First-principles data

When Rb3Mg4Sb5O18 (P321) is calculated with r²SCAN+rVV10, the ρ$_{calc}$ is 4.22 g cm⁻³, the energy relative to competing phases is 56 meV per atom and the cohesive energy E$_c$ is 4.56 eV per atom. We ran DFT (r2SCAN) on Na$_8$Fe$_3$S$_8$ (C2, No. 5) and found that its energy relative to competing phases is 22 meV per atom. When Tl$_2$CuNiF$_6$ (P4/mmm, No. 123) is calculated with DFT (r2SCAN), the mean atomic volume is 13.8 Å^3/atom. When KNiRuO4 (P-1) is calculated with PBE+U, the ρ$_{calc}$ is 4.29 g cm⁻³. We ran DD-r²SCANH with spin-orbit coupling on NaPbLaF$_6$ (P3, No. 143) and found that its DD-r²SCANH E$_g$(min. direct) − E$_g$(fundamental) is 0.31 eV. When Pr$_2$RhGe$_2$ (C2/m, No. 12) is calculated with DFT (PBE), the mean atomic volume is 23.1 Å^3/atom. When CsCo$_2$F$_7$ (Pmc2$_1$, No. 26) is calculated with r²SCAN+U, the net spin moment is 0.00 μB/atom. When WIrGa (F$\bar{4}$3m, No. 216) is calculated with hybrid DFT (HSE06), the theoretical minimum direct band gap is 0.53 eV.